Simulation summary

Within r2SCAN+rVV10, ZrIrBi (F4̄3m, no. 216) is found to have a ΔHf of -0.78 eV per atom. BaBi₂Si₃O₉(TeO₃) (P2₁3, no. 198) was studied in r²SCAN, where its ρ equals 5.79 g cm⁻³, its E_hull (compound itself excluded from the hull) equals 37 meV per atom and its cohesion energy equals 5.32 eV per atom. Nb₃WO₅ (Amm2, no. 38) was studied in r²SCAN, where its V/N equals 12.1 A^3/atom. Be19CrO20 (P-4m2) was studied in r2SCAN+U, where its net magnetic moment μ equals 0.00 μB/atom. Within spin-polarised G0W0@r2SCAN, Ni₇GeO₁₂ (R3, no. 146) (start: r²SCAN) is found to have an energy separation from the CBM up to the lowest empty d state in one-shot GW on r2SCAN of 0.00 eV. Within r²SCAN, the (110) surface of Li₂CuBi (F4̄3m, no. 216) is found to have a specific surface energy of 0.47 J/m². Cu2BeSiSe4 (I-42m) was studied in r²SCAN, where its ΔHf equals -0.48 eV per atom. Within GGA-PBEsol, Sr2LaO3 (I4/mmm) is found to have a ρ of 6.03 g cm⁻³ and an electronic DOS g(EF) of 0.22 per eV per atom. Within r²SCAN, Nb₅MoNiCuB₆ (Cm, no. 8) is found to have a B0 of 268 GPa. Within AMSET without the carriers' screening of phonons (r2SCAN's bands fitted to HSE06's, with spin-orbit coupling), BaLaThAu₃Bi₄ (Cc, no. 9) (temperature: 300, bands: hse06, carriers: holes, doping: 19) is found to have a hole mobility at 300 K (AMSET) of 129 cm2/V·s, a hole mobility μh at 300 K along the second-highest-mobility axis (AMSET) of 122 cm2/V·s, a Fröhlich scattering fraction for holes in the impurity-free crystal at 300 K of 96 %, a polar optical phonon scattering rate of holes in the pure crystal at 300 K of 18.2 per ps, an AMSET carrier mobility at a p-type doping level of 10¹⁹ cm⁻³ and T = 300 K of 97 cm2/V·s and a hole conductivity σp from AMSET (10¹⁹ holes/cm³, 300 K) of 155 S/cm. Sr₁₆CoCuSi₃₀ (Pmm2, no. 25) was studied in r2SCAN+rVV10, where its net magnetic moment μ equals 0.00 μB/atom. Within r2SCAN, from the optical spectrum, SrNiH₃ (P6₃/mmc, no. 194) is found to have a Drude plasma frequency of 1.86 eV. ordered Rb₀.₅Na₀.₅AlBiSb₃ (Pmn2₁, no. 31) (temperature: 600, bands: hse06, carriers: electrons, doping: 19) was studied in strained cells' stresses (r2SCAN+rVV10), where its P-wave modulus (AMSET input) equals 47 GPa. ordered Cs₀.₅K₀.₅Ti₂V₃O₁₂ (R3̄, no. 148) was studied in r2SCAN+U, where its V/N equals 15.1 A^3/atom. The (001) surface of Ge₅P₁₂Se₅ (P2₁/m, no. 11) was studied in r2SCAN+rVV10, where its specific surface energy equals 0.13 J/m². Within r²SCAN, the (101̄0) surface of Zr₃Ru₂CuIn₃ (P6̄2m, no. 189) is found to have a specific surface energy of 1.66 J/m².